1. CrPd3Co2O6 (space group C2/m): DFT (PBEsol) shortest interatomic contact 1.895 Å